First-principles data

Formula & Case & Theory & Remark & Result \\
\hline
second intermediate in the aqueous cleavage of the Si-Si bond of SiH(OSiH3)2-SiH3 (a cluster model of silicon's native oxide) by HF2⁻ & 3 further explicit waters, etchant at 1 mol/L, associative path; at this point: with the bond broken and a new group on the center & B3LYP-D4/C-PCM & - & Si-Si distance (bond to the leaving group) 3.990 Å; Si-F distance (new bond) 1.619 Å; angle between the new bond and the bond to the leaving group 89 degrees \\
third transition state in the aqueous oxidation of the Si-Si bond of SiH2(OH)-Si(GeH3)3 (a cluster model of SiGe) by H2O2 & 3 further explicit waters, etchant at 1 mol/L, multistep oxidation; at this point: Si-O forms, Si-Si breaks, O-O breaks and 2 H transfers & B3LYP-D4/C-PCM & - & Si-Si distance (bond to the leaving group) 2.473 Å; magnitude of the imaginary frequency 432 cm-1 \\
the first intermediate in the aqueous cleavage of the Si-Si bond of Si(OH)3-SiH3 (a cluster model of silicon) by HF & 4 further explicit waters, etchant at 1 mol/L, associative path; at this point: adduct & B3LYP-D4/C-PCM & - & Si-Si distance (bond to the leaving group) 2.355 Å; Si-F distance (new bond) 1.771 Å; angle between the new bond and the bond to the leaving group 87 degrees \\
second transition state in the aqueous oxidation of the Si-Si bond of Si(OH)-Si across the dimer of a nine-atom cage cut from Si(100) and capped with H (a cluster model of silicon) by peracetic acid & 3 further explicit waters, etchant at 1 mol/L, multistep oxidation; at this point: Si-O forms, Si-Si breaks and O-O breaks & B3LYP-D4/C-PCM & - & Si-Si distance (bond to the leaving group) 2.473 Å; magnitude of the imaginary frequency 296 cm-1 \\
second transition state in the aqueous oxidation of the Si-Si bond of Si(SiH3)2F-SiH3 (a cluster model of silicon) by HO2⁻ & 3 further explicit waters, etchant at 1 mol/L, multistep oxidation; at this point: Si-O forms and Si-O breaks & B3LYP-D4/C-PCM & - & Si-Si distance (bond to the leaving group) 2.354 Å; magnitude of the imaginary frequency 45 cm-1 \\
second transition state in the aqueous cleavage of the Si-Si bond of SiH2(OH)-SiH2BH3⁻ (a cluster model of boron-doped silicon) by F⁻ & 3 further explicit waters, etchant at 1 mol/L, associative path; at this point: Si-Si breaks and 2 H transfers & B3LYP-D4/C-PCM & continuum solvation is poor at so high a charge & Si-Si distance (bond to the leaving group) 3.547 Å; magnitude of the imaginary frequency 398 cm-1 \\
first intermediate in the aqueous cleavage of the Si-Si bond of SiH(OSiH3)(SiH3)-SiH3 (a cluster model of silicon's native oxide) by F⁻ & 3 further explicit waters, etchant at 1 mol/L, associative path; at this point: adduct & B3LYP-D4/C-PCM & - & Si-Si distance (bond to the leaving group) 2.343 Å; Si-F distance (new bond) 2.357 Å; angle between the new bond and the bond to the leaving group 76 degrees \\
second transition state in the aqueous oxidation of the Si-Si bond of SiF-Si at a corner of a ten-atom cage cut from silicon and capped with H, as on a (111) face (a cluster model of silicon) by peracetic acid & 3 further explicit waters, etchant at 1 mol/L, multistep oxidation; at this point: Si-O forms, Si-Si breaks, O-O breaks and H transfer & B3LYP-D4/C-PCM & - & Si-Si distance (bond to the leaving group) 2.436 Å; magnitude of the imaginary frequency 454 cm-1 \\
the transition state of the gas-phase addition MoO2Br2 + Si2H6 → MoO(SiH3O)(SiH3)Br2 & singlet path & ωB97X-D3(BJ) & - & Si-Si distance (breaking bond) 2.72 Å; Si-Si Mayer bond order (breaking bond) 0.45; Mo-Si distance (forming bond) 2.66 Å; Mo-Si Mayer bond order (forming bond) 0.64; Si-O distance (forming bond) 2.06 Å; Si-O Mayer bond order (forming bond) 0.48 \\
intermediate in the aqueous cleavage of the Si-Si bond of SiH-Si across the dimer of a nine-atom cage cut from Si(100) and capped with H (a cluster model of silicon) by water & 3 further explicit waters, in pure water, direct path with no adduct; at this point: with the bond broken and a new group on the center & B3LYP-D4/C-PCM & - & Si-Si distance (bond to the leaving group) 4.004 Å; Si-O distance (new bond) 1.688 Å; angle between the new bond and the bond to the leaving group 50 degrees \\
first transition state in the aqueous cleavage of the Si-Si bond of SiF2-Si on an edge of a ten-atom cage cut from silicon and capped with H, as on a (100) face (a cluster model of silicon) by HF2⁻ & 3 further explicit waters, etchant at 1 mol/L, associative path; at this point: Si-F forms & B3LYP-D4/C-PCM & - & Si-Si distance (bond to the leaving group) 2.344 Å; magnitude of the imaginary frequency 102 cm-1; Si-F distance (forming bond) 2.399 Å; angle between the forming bond and the bond to the leaving group 82 degrees \\
intermediate in the aqueous oxidation of the Si-Si bond of Si(OH)-Si at a corner of a ten-atom cage cut from silicon and capped with H, as on a (111) face (a cluster model of silicon) by HO2⁻ & 3 further explicit waters, etchant at 1 mol/L, multistep oxidation; at this point: adduct & B3LYP-D4/C-PCM & - & Si-Si distance (bond to the leaving group) 2.363 Å \\
the first intermediate in the aqueous cleavage of the Si-Si bond of SiF2-Si on an edge of a ten-atom cage cut from silicon and capped with H, as on a (100) face (a cluster model of silicon) by HF2⁻ & 3 further explicit waters, etchant at 1 mol/L, associative path; at this point: adduct & B3LYP-D4/C-PCM & - & Si-Si distance (bond to the leaving group) 2.362 Å \\
the first transition state in the aqueous oxidation of the Si-Si bond of Si(OH)3-SiH3 (a cluster model of silicon) by HO2⁻ & 1 further explicit water, etchant at 1 mol/L, multistep oxidation; at this point: Si-O forms & B3LYP-D4/C-PCM & - & Si-Si distance (bond to the leaving group) 2.330 Å; magnitude of the imaginary frequency 72 cm-1; Si-O distance (forming bond) 2.390 Å; angle between the forming bond and the bond to the leaving group 73 degrees \\
the second transition state in the aqueous oxidation of the Si-Si bond of SiH(SiH3)(OH)-SiH3 (a cluster model of silicon) by peracetic acid & 3 further explicit waters, etchant at 1 mol/L, multistep oxidation; at this point: Si-O forms, Si-Si breaks and O-O breaks & B3LYP-D4/C-PCM & - & Si-Si distance (bond to the leaving group) 2.421 Å; magnitude of the imaginary frequency 404 cm-1 \\
third intermediate in the aqueous cleavage of the Si-Si bond of SiH-Si at a corner of a ten-atom cage cut from silicon and capped with H, as on a (111) face (a cluster model of silicon) by F⁻ & 3 further explicit waters, etchant at 1 mol/L, associative path; at this point: with the bond broken and a new group on the center & B3LYP-D4/C-PCM & - & Si-Si distance (bond to the leaving group) 4.398 Å \\
TS for gas-phase activation of Si$_{2}$H$_{6}$ by Ni(CO)$_{3}$ via oxidative addition to form Ni(SiH$_{3}$)$_{2}$(CO)$_{3}$ & singlet path & ωB97X-D3(BJ) & - & Si-Si distance (breaking bond) 2.36 Å; Si-Si Mayer bond order (breaking bond) 0.87; Ni-Si distance (shorter forming bond) 2.71 Å; Ni-Si Mayer bond order (shorter forming bond) 0.21; Ni-Si distance (longer forming bond) 2.80 Å; Ni-Si Mayer bond order (longer forming bond) 0.19 \\
first intermediate in the aqueous cleavage of the Si-Si bond of SiH(SiH3)F-SiH3 (a cluster model of silicon) by OH⁻ & 3 further explicit waters, etchant at 1 mol/L, associative path; at this point: adduct & B3LYP-D4/C-PCM & - & Si-Si distance (bond to the leaving group) 2.352 Å; Si-O distance (new bond) 1.806 Å; angle between the new bond and the bond to the leaving group 98 degrees \\
first intermediate in the aqueous cleavage of the Si-Si bond of Si(SiH3)F2-SiH3 (a cluster model of silicon) by OH⁻ & 3 further explicit waters, etchant at 1 mol/L, associative path; at this point: adduct & B3LYP-D4/C-PCM & - & Si-Si distance (bond to the leaving group) 2.358 Å; Si-O distance (new bond) 1.703 Å; angle between the new bond and the bond to the leaving group 119 degrees \\
second transition state in the aqueous oxidation of the Si-Si bond of SiH2(OH)-Si(GeH3)3 (a cluster model of SiGe) by HO2⁻ & 3 further explicit waters, etchant at 1 mol/L, multistep oxidation; at this point: Si-O forms, Si-Si breaks, O-O breaks and H transfer & B3LYP-D4/C-PCM & - & Si-Si distance (bond to the leaving group) 2.526 Å; magnitude of the imaginary frequency 298 cm-1 \\
transition state in the aqueous oxidation of the Si-Si bond of Si(OSiH3)3-SiH3 (a cluster model of silicon under its native oxide) by H2O2 & 3 further explicit waters, etchant at 1 mol/L, one-step oxidation; at this point: 2 Si-O bonds form, Si-Si breaks, O-O breaks and 4 H transfers & B3LYP-D4/C-PCM & - & Si-Si distance (bond to the leaving group) 2.456 Å; magnitude of the imaginary frequency 490 cm-1; Si-O distance (forming bond) 1.737 Å; angle between the forming bond and the bond to the leaving group 71 degrees \\
first intermediate in the aqueous cleavage of the Si-Si bond of SiH-Si across the dimer of a nine-atom cage cut from Si(100) and capped with H (a cluster model of silicon) by OH⁻ & 3 further explicit waters, etchant at 1 mol/L, associative path; at this point: adduct & B3LYP-D4/C-PCM & - & Si-Si distance (bond to the leaving group) 2.380 Å; Si-O distance (new bond) 1.853 Å; angle between the new bond and the bond to the leaving group 93 degrees \\
intermediate in the aqueous oxidation of the Si-Si bond of SiF3-Si(SiH3)3 (a cluster model of silicon) by peracetic acid & 3 further explicit waters, etchant at 1 mol/L, multistep oxidation; at this point: adduct & B3LYP-D4/C-PCM & - & Si-Si distance (bond to the leaving group) 2.363 Å; Si-O distance (new bond) 1.777 Å; angle between the new bond and the bond to the leaving group 84 degrees \\
the transition state in the aqueous oxidation of the Si-Si bond of Si(BH3⁻)(SiH3)(OH)-SiH3 (a cluster model of silicon with boron) by H2O2 & 3 further explicit waters, etchant at 1 mol/L, one-step oxidation; at this point: 2 Si-O bonds form, Si-Si breaks, O-O breaks and 5 H transfers & B3LYP-D4/C-PCM & - & Si-Si distance (bond to the leaving group) 2.468 Å; magnitude of the imaginary frequency 585 cm-1; Si-O distance (forming bond) 2.764 Å; angle between the forming bond and the bond to the leaving group 47 degrees \\
first transition state in the aqueous cleavage of the Si-Si bond of SiH(OH)-SiH2 in the ring SiH(OH)(SiH2)3 (a cluster model of amorphous silicon) by OH⁻ & 3 further explicit waters, etchant at 1 mol/L, associative path; at this point: Si-O forms & B3LYP-D4/C-PCM & - & Si-Si distance (bond to the leaving group) 2.358 Å; magnitude of the imaginary frequency 109 cm-1; Si-O distance (forming bond) 2.357 Å; angle between the forming bond and the bond to the leaving group 76 degrees \\
first transition state in the aqueous oxidation of the Si-Si bond of SiH2(OH)-Si(SiH3)3 (a cluster model of silicon) by peracetic acid & 3 further explicit waters, etchant at 1 mol/L, multistep oxidation; at this point: Si-O forms and H transfer & B3LYP-D4/C-PCM & - & Si-Si distance (bond to the leaving group) 2.354 Å; magnitude of the imaginary frequency 328 cm-1; Si-O distance (forming bond) 2.214 Å; angle between the forming bond and the bond to the leaving group 82 degrees \\
gaseous Si(SiH3)Cl3⁻ & doublet, anion of: trichloro(silyl)silane & ωB97X-D3(BJ) & - & Si-Si distance 2.328 Å; shortest Si-Cl distance (center to ligand) 2.119 Å; longest Si-Cl distance (center to ligand) 2.274 Å; smallest Cl-Si-Cl angle (at the central atom) 98 degrees; largest Cl-Si-Cl angle (at the central atom) 160 degrees; smallest Cl-Si-Si angle (at the central atom) 94 degrees \\
the second transition state in the aqueous cleavage of the Si-Si bond of SiH2(OH)-SiH(SiH3)2 (a cluster model of silicon) by HF & 3 further explicit waters, etchant at 1 mol/L, associative path; at this point: Si-Si breaks & B3LYP-D4/C-PCM & - & Si-Si distance (bond to the leaving group) 3.420 Å; magnitude of the imaginary frequency 54 cm-1 \\
first intermediate in the aqueous cleavage of the Si-Si bond of Si(SiH3)2(OH)-SiH3 (a cluster model of silicon) by water & 4 further explicit waters, in pure water, associative path; at this point: adduct & B3LYP-D4/C-PCM & - & Si-Si distance (bond to the leaving group) 2.360 Å \\
transition state of the gas-phase oxidative addition Rh(C2H4)(acac) + Si2H6 → Rh(C2H4)(SiH3)2(acac) & singlet path; acac: acetylacetonate & ωB97X-D3(BJ) & - & Si-Si distance (breaking bond) 2.44 Å; Si-Si Mayer bond order (breaking bond) 0.71; Rh-Si distance (shorter forming bond) 2.39 Å; Rh-Si Mayer bond order (shorter forming bond) 0.55; Rh-Si distance (longer forming bond) 2.46 Å; Rh-Si Mayer bond order (longer forming bond) 0.55 \\
transition state of the gas-phase oxidative addition Rh(acac) + Si2H6 → Rh(SiH3)2(acac) & singlet path, step 2 of 2; acac: acetylacetonate & ωB97X-D3(BJ) & - & Si-Si distance (bond that the reaction breaks) 2.66 Å; Si-Si Mayer bond order (bond that the reaction breaks) 0.43; Rh-Si distance (shorter bond that the reaction forms) 2.12 Å; Rh-Si Mayer bond order (shorter bond that the reaction forms) 1.14; Rh-Si distance (longer bond that the reaction forms) 2.35 Å; Rh-Si Mayer bond order (longer bond that the reaction forms) 0.76 \\
first transition state in the aqueous cleavage of the Si-Si bond of Si(SiH3)F2-SiH3 (a cluster model of silicon) by OH⁻ & 3 further explicit waters, etchant at 1 mol/L, associative path; at this point: Si-O forms and 2 H transfers & B3LYP-D4/C-PCM & - & Si-Si distance (bond to the leaving group) 2.348 Å; magnitude of the imaginary frequency 754 cm-1; Si-O distance (forming bond) 2.561 Å; angle between the forming bond and the bond to the leaving group 76 degrees \\